1. Mg$_{2}$LaCuP$_{3}$ (P6$_{3}$/mmc): WC (remark: doubtful: it includes the strain energy of another functional's geometry) formation energy per atom -0.65 eV atom⁻¹
2. Cu$_{2}$SiSe$_{3}$ (Imm2): LDA formation energy per atom -0.17 eV atom⁻¹
3. Sc$_{5}$AgS$_{8}$ (F$\bar{4}$3m): PET-MAD-S 1.6 (machine-learned potential) formation energy per atom -1.99 eV atom⁻¹
4. InB$_{4}$N$_{5}$ (I$\bar{4}$m2): PBEsol formation energy per atom -0.72 eV atom⁻¹
5. Mo$_{2}$BP (P6$_{3}$/mmc): r2SCAN formation energy per atom -0.43 eV atom⁻¹
6. VWIrPt (Pmmm): r2SCAN formation energy per atom -0.43 eV atom⁻¹
7. Li$_{2}$ScGaTe$_{4}$ (I$\bar{4}$): vdW-DF3-opt1 formation energy per atom -0.78 eV atom⁻¹
8. ScRhSe (F$\bar{4}$3m): PBEsol formation energy per atom -1.08 eV atom⁻¹
9. CdMoN2 (P63mc): LDA (remark: doubtful: it includes the strain energy of another functional's geometry) formation energy per atom -0.42 eV atom⁻¹
10. BeOsPb (I4mm): HSE06 formation energy per atom 0.26 eV atom⁻¹
11. CsKSn$_{2}$O$_{3}$ (C2): MACE-MPA-0+D3(BJ) (machine-learned potential) formation energy per atom -1.61 eV atom⁻¹
12. W$_{3}$GeSi$_{2}$ (P4/mmm): PBEsol formation energy per atom 0.14 eV atom⁻¹
13. Ba$_{3}$In$_{4}$O$_{9}$ (R$\bar{3}$): r2SCAN formation energy per atom -2.24 eV atom⁻¹
14. MgZnSn$_{2}$Se$_{3}$Te (Cm): PBEsol formation energy per atom -0.54 eV atom⁻¹
15. MgGeZn$_{2}$S$_{2}$O$_{2}$ (Pmm2): PBEsol formation energy per atom -1.10 eV atom⁻¹
16. WRh$_{2}$Al (P4/mmm): RPA@r2SCAN formation energy per atom -0.60 eV atom⁻¹
17. Sc$_{5}$InN$_{6}$ (Pmmm): r2SCAN formation energy per atom -1.80 eV atom⁻¹
18. SrMg2InZn (I4mm): PET-OMAD-S (machine-learned potential) formation energy per atom -0.23 eV atom⁻¹
19. Pd$_{2}$AgSb (Fm$\bar{3}$m): HSE06 formation energy per atom -0.45 eV atom⁻¹
20. Sr3CaHg2Ge2 (P-4m2): r2SCAN formation energy per atom -0.65 eV atom⁻¹
21. Pb$_{3}$Hg$_{3}$Se$_{5}$Te (P3m1): revTPSS (remark: doubtful: it includes the strain energy of another functional's geometry) formation energy per atom -0.20 eV atom⁻¹
22. Y$_{2}$ZnAl (Imm2): HSE06 (remark: doubtful: it includes the strain energy of another functional's geometry) formation energy per atom -0.37 eV atom⁻¹
23. Ge$_{8}$SnSi (Cm): HSE06 (remark: doubtful: it includes the strain energy of another functional's geometry) formation energy per atom 0.03 eV atom⁻¹
24. YCuP (P$\bar{6}$m2): HSE06 formation energy per atom -1.14 eV atom⁻¹
25. TiAl$_{3}$ (P6$_{3}$/mmc): LDA (remark: doubtful: it includes the strain energy of another functional's geometry) formation energy per atom -0.34 eV atom⁻¹ [experimental value: TiAl3 (I4/mmm): formation enthalpy -142.26 kJ/mol (298 K)]
26. SrPt$_{2}$GeAl (I$\bar{4}$m2): HSE06 formation energy per atom -0.93 eV atom⁻¹
27. CaPbSe$_{2}$ (P4/mmm): PET-OMat-S (machine-learned potential) formation energy per atom -1.28 eV atom⁻¹
28. MnAsS4 (C2/m): LDA formation energy per atom -0.50 eV atom⁻¹
29. Ba$_{2}$Ca$_{4}$P$_{2}$SbAs (I4mm): SCAN formation energy per atom -1.19 eV atom⁻¹
30. NaRbSeO$_{4}$ (I$\bar{4}$): HSE06 formation energy per atom -1.42 eV atom⁻¹
31. Ta$_{2}$NbB$_{6}$ (P6/mmm): r2SCAN formation energy per atom -0.71 eV atom⁻¹
32. Zr2NbTe2 (I4/mmm): vdW-DF2 formation energy per atom -0.55 eV atom⁻¹